At the r2SCAN+rVV10 level, a gallium-for-germanium substitution (next to 4 Ir and 5 Ni) in Ge2IrNi3 (space group No. 26) (1 out of 8) shows a ΔE_sub of -0.2 eV.